Computed values

| Formula | System | Theory | Q_Bader(V), mean [e] | Q_Bader(Hf), mean [e] | Q_Bader(O), mean [e] | Q_Bader(N), mean [e] |
|---|---|---|---|---|---|---|
| non-polar orthorhombic (Pbcn) HfO2 with V on 12.5% of the cation sites and N on 6.25% of the anion sites | stress-free, one quasi-random Hf28V4O60N4 cell | r2SCAN+rVV10 | 2.22 | 2.73 | -1.34 | -1.21 |